Computed values

clean Si-Co-Si trilayer-terminated CoSi₂(111), N atom (bonded to 2 C and Sn) of intact adsorbed Sn(NMe2)4, coverage 0.91 × 10¹⁴ cm⁻² by r2SCAN+rVV10 (remark: partly dissociated, with a bond stretched by over 18%; at best metastable, as a reacted form is lower) => nitrogen–carbon bond length 1.45 Å, nitrogen–tin bond length 2.07 Å, height along the surface normal, measured from the adsorbate-free slab's topmost heavy atom 4.0 Å
defect-free Si-O bonding site near the interface of an a-SiO₂ film on a-InGaZnO₄ (model 2), 2.1 Å into the amorphous SiO2 from interface 1, total charge 0, reaction: Si-O + HCl → Si-Cl + H-O by hybrid DFT (HSE06) (remark: one path at one site in one model; may include a change elsewhere in the stack; not checked against measurements) => Ea (forward) 1.53 eV, reverse reaction barrier 0.37 eV, ΔE = E_final − E_initial 1.15 eV
RuCp2 adsorbed on Mo(110), with half a layer of O in threefold hollows (2×1), coverage 0.89 per nm², intact by rev-vdW-DF2 (remark: not checked against measurements) => E_slab+ads − E_slab − E_ads,free -0.65 eV
Ru (ruthenium) [P6₃/mmc], beryllium on the ruthenium sublattice at the γus configuration for (101̄0) slip by 1/3[1̄21̄0] by DFT (r2SCAN) (remark: not checked against measurements) => ΔE_seg (site adjacent to the fault plane, nearest position, negative = segregation favored) -0.192 eV, segregation energy at the lowest-energy site near the fault (negative = bound) -0.592 eV
NiAl (CsCl-type) Σ9[11̄0](221) STGB with Ni on Al sites, with 4.06 solute atoms per square nanometre by LAK + Landauer transport (remark: the same calculation in r2SCAN missed its lab check on pure metals' clean boundaries; a lower structure may exist; may not be converged) => ΔRA relative to the clean boundary 0.090 fΩ m², resistance–area product (RA) 1.27 fΩ m², electron reflection coefficient R (mean) 57.3 %, specific Landauer conductance (per unit area) 0.4508 ×10¹⁵ S/m²
amorphous SiO2 with 4.1 Si-CH3 per nm², reaction MoCl5 → MoCl4* + Cl* (opening one of the surface's Si-O bonds), 1.45 nm² cell, gas at 10 Pa by transition-state theory on optB88-vdW//r2SCAN+rVV10 (remark: r2SCAN+rVV10 missed its lab check on sticking probabilities; may include the release of crowding strain; one patch of a glass that a learned potential made; the slab may have a lower form; with estimated vibrations) => log10 of the rate constant from the adsorbed state in s⁻¹ at 250 °C -6.0
bare (010) surface of β-Ga₂O₃, reaction Ga* + 2 Zn(CH3)2(g) → [2 Zn in Ga's place, with 1 CH3 adsorbed]* + Ga(CH3)3(g) at a top Ga atom (originally bonded to 3 O), 1.37 nm² supercell by ωB97M-V//r2SCAN+rVV10 (remark: not checked against measurements; the surface is metastable, as it has a lower form) => ΔE_rxn of the conversion -2.73 eV
H-terminated Si(001)-(2×1) except at the reaction site, reaction Si2H5* + H* → SiH2* + SiH4(g) (elimination from an adsorbed fragment; the group's SiH3 leaves with the other site's H) at neighbouring atoms of two dimers in one row (Si-Si2H5 and Si-H), 2.36 nm² supercell by HSE06-D3(BJ)//r2SCAN+rVV10 with a ωB97M-V cluster correction (remark: not checked against measurements) => ΔE_rxn (separated products) 1.30 eV, energy change of reaction up to the adsorbed products 0.99 eV, ΔE_des of the gaseous product 0.31 eV
amorphous indium gallium zinc oxide with an atomic ratio of In:Ga:Zn = 5:1:3, Zn atom (bonded to 5 O at 1.93 to 2.37 Å), pristine, quenched model 2 by LAK on r2SCAN geometries (remark: such values missed their lab check; a learned potential made the glass) => C_Q (e²qQ/h) of ⁶⁷Zn 16.4 MHz
clean Cu(111), TaCl5 adsorbed on a full inhibitor layer of aniline (bound by aniline → C6H6N* + ½ H2; 5.4 per nm²), less one molecule per cell,, lateral cell area 1.48 nm², under 10 Pa of gas by transition-state theory on rev-vdW-DF2//r2SCAN+rVV10 (remark: not checked against measurements; with estimated vibrations) => log10(θ) at adsorption-desorption equilibrium for the intact molecule, 400 °C, reactions ignored -10.5
one H₂ molecule on free-standing nanoporous graphene (one C6 ring removed, 6 edge atoms each passivated by one H), at the transition state for permeation by r2SCAN+rVV10 => frozen-sheet ν̃_harm of the highest guest mode 4467 cm^-1, 2nd highest harmonic wavenumber of the guest with the sheet frozen 720 cm^-1, guest harmonic frequency ω (mode 3 in descending order, sheet held stationary) 672 cm^-1, harmonic frequency of the guest's 4th highest mode (frozen sheet) 511 cm^-1, harmonic frequency of the guest's 5th highest mode (frozen sheet) 448 cm^-1, ν‡ along the reaction coordinate (sheet held fixed) 378 cm^-1
a-SiO₂ (1 OH per 6 Si, Si₃₆O₇₅H₆ supercell), one Ar atom, saddle-point configuration at one amorphous cell's Si12O12 ring bottleneck, nearest atom 2.28 Å from the center in the gas-free matrix, minimum penetrant–matrix distance Ar–O 2.77 Å by r2SCAN+rVV10 (remark: the glass is a bond-switching model) => highest harmonic frequency of the guest (host atoms fixed) 190 cm^-1, rigid-host harmonic frequency ω of guest mode 2 (in descending order of frequency) 110 cm^-1
aqueous conversion of [Mg(HO2)(H2O)5]⁺ (octahedral, singlet, ligand bound by 1 O, protonated at O) to [Mg(HO2)(H2O)4]⁺ (octahedral, singlet, ligand bound by 1 O and 1 OH, protonated at coordinated O), balanced by liquid water; ligand, in any protonation state: peroxide by r2SCAN-D4/SMD//B3LYP-D4 with no outer waters (remark: not checked against measurements) => standard Gibbs energy change at 25 °C 3.7 kJ mol⁻¹
gas-phase dissociative electron attachment e⁻ + dmbd → CH3C(CH2)C(CH2)2⁻ + H, parent molecule: 2,3-dimethyl-1,3-butadiene by B2GP-PLYP-D3(BJ)//ωB97X-D3(BJ) (remark: not checked against measurements) => thermochemical threshold at 0 K 3.15 eV
2H-tungsten disulfide [P6₃/mmc], silicon-on-tungsten substitution by r2SCAN+rVV10 (remark: this charge state isn't settled) => silicon Bader net charge at a total defect charge of 0 2.32 e
substrate-free HfO₂ film with a thickness of 6 cation layers, cut parallel to the (001) plane of the polar Pca21 crystal, polar along c, each face carrying 1 H₂O per 26 Å² cell, with 1 H⁺ fewer on the positive face and 1 more on the negative face by one-shot HSE06 on r2SCAN+rVV10 orbitals and geometries (remark: not checked against measurements; rough, as the bare film leaves this phase) => E_ads(H₂O) per cell vs. the bare slab (negative = favourable) -2.121 eV
the gas-phase ion-pair formation e⁻ + ZrCpH → ZrCp⁺ + H⁻ + e⁻ by PBE0-D3(BJ)//ωB97X-D3(BJ) (remark: not checked against measurements) => thermochemical threshold at 0 K 7.89 eV
ZrTe [P-6m2], r2SCAN structure by r2SCAN + Boltzmann transport with a constant mean free path (remark: this method missed its lab check; its Fermi surface is small, so slight doping could change this greatly) => Hall carrier concentration nH at 295 K (from the magnitude of the mean RH) 0.0604 ×10²² cm⁻³, Hall mobility at 295 K normalized to a 1 nm mean free path 6.61 cm² V⁻¹ s⁻¹
porous OSG low-k dielectric (SiCOH) with Si:CH3 = 3:2 (represented by Si₂₇C₁₈O₄₅H₅₄), reaction Si-O + H2O → Si-OH + H-O of one molecule with one Si-O bond, single typical site: bond length 1.63 Å, Si under attack with 3 O and 1 C neighbors, departing O with 2 Si neighbors and a bond angle of 134° by PBE0-D3(BJ) on r2SCAN+rVV10 geometries (remark: not checked against measurements; the glass is a bond-switching model) => energy of the pre-reaction complex relative to the gas-phase molecule and the bare glass -0.35 eV
β-silicon nitride [P6₃/m], bismuth-on-silicon substitution, spin-polarized, total moment 1 μB at charge state 0 and 0 μB at charge state -1, not the lowest-energy structure but a metastable one at charge state 0 by DD-r2SCAN (remark: it has rearranged away from the named sites; one charge is never the lowest (negative U)) => transition level ε(0/−1) measured from the VBM 2.37 eV, transition level ε(0/−1) measured down from the CBM 4.58 eV
polar orthorhombic (Pca21) Hf₀.₅Zr₀.₅O₂ with Eu on 6.25% of the cation sites and compensating vacancies on 1.56% of the O sites, relaxed lattice parameters and positions (zero stress), one Hf₁₅Zr₁₅Eu₂O₆₃ SQS, no configurational averaging by DFT (LDA) (remark: not checked against measurements) => ε∞ (mean) 5.27
gaseous C2HF3, name: trifluoroethylene by CCSD(T)//ωB97X-D3(BJ) (remark: not checked against measurements; the ion is at best metastable) => VDE (anion) 0.86 eV
P4mm PbTiO₃(001) slab between two MoO₂-terminated SrMoO₃(001) electrodes held at the same potential, 17 cation planes thick, ending in PbO, cubic perovskite SrMoO3 strained to fit the film, abrupt single-domain model, planes counted from the interface that the polarization points away from by r2SCAN+rVV10 (remark: not checked against measurements) => N(EF) in cation plane 13 0.0074 per eV per cation, N(EF) in cation plane 14 0.77 per eV per cation, N(EF) in cation plane 15 0.016 per eV per cation, N(EF) in cation plane 16 0.96 per eV per cation, N(EF) in cation plane 17 0.038 per eV per cation
the aqueous equilibrium [Al(H2O)6]³⁺ + SO4²⁻ ⇌ [Al(SO4)(H2O)5]⁺ + H2O, ligand, in any protonation state: sulfate by ωB97M-V/SMD//B3LYP-D4 with no outer waters (remark: this method missed its lab check; the method's mean absolute error on like measurements is 8.1 log units) => log10 K_assoc at T = 25 °C 17.2, ΔG°_rxn(25 °C) -98.4 kJ mol⁻¹
the reaction cyclo[C(CH3)(SiI2)CHCHCHCH]* → (MeCp)* + SiI2* on Si-terminated PtSi(011) (axes b < a < c) by optB88-vdW//rev-vdW-DF2 (remark: not checked against measurements) => reaction energy for separately adsorbed reactants and products 0.36 eV
gas-phase dissociative electron attachment e⁻ + SiEt4 → SiEt3 + C2H5⁻ by ωB97M-V//ωB97X-D3(BJ) (remark: not checked against measurements) => thermochemical threshold at 0 K 4.09 eV
gas-phase ion-pair formation e⁻ + SiMe3(dmp) → SiMe3⁻ + dmp⁺ (rearranged) + e⁻, dmp: 3-dimethylaminopropyl by B2GP-PLYP-D3(BJ)//ωB97X-D3(BJ) (remark: not checked against measurements) => thermochemical threshold at 0 K 7.88 eV
interstitial O in amorphous Ga-Zn oxide (Ga:Zn = 1:5), charge -1, with O bonded to Zn at 1.96 Å, Zn at 2.06 Å, Zn at 2.23 Å by DFT (r2SCAN) (remark: a learned potential made the glass) => net charge on that O (Bader partitioning) -0.90 e
amorphous indium gallium zinc oxide with an atomic ratio of In:Ga:Zn = 1:3:2, O atom (bonded to 2 Ga and 1 Zn at 1.81 to 2.04 Å), pristine, quenched model 5 by LAK on r2SCAN geometries (remark: such values missed their lab check; a learned potential made the glass) => electric quadrupole coupling constant C_Q of the O-17 nucleus -4.66 MHz
gas-phase reaction Sc(iBu)3 → ScH(iBu)2 + Me2C=CH2 by r2SCAN-D4//PBE0-D3(BJ) (remark: not checked against measurements) => reaction enthalpy change, ΔH_rxn (298 K) 106.7 kJ mol⁻¹
W [Im-3m], step along [001] on the (110) surface, unreconstructed, one layer high by DFT-PBEsol (remark: not checked against measurements; not resolved from the numerical error) => prefactor A of the repulsive energy per unit length A/w² between steps a distance w apart -254 meV Å
indium gallium oxide (amorphous, 1 In per 5 Ga), O atom (bonded to 1 In and 3 Ga; 3.89 Å from the defect) at interstitial H (charge +1; as a hydroxyl; nearest metals Ga at 2.4 Å, Ga at 2.6 Å, In at 2.7 Å, Ga at 2.9 Å and Ga at 3.6 Å) by DFT (r2SCAN) (remark: such values missed their lab check; a learned potential made the glass) => electric quadrupole coupling constant C_Q of the O-17 nucleus -2.68 MHz, asymmetry ηQ of the quadrupole coupling tensor 0.68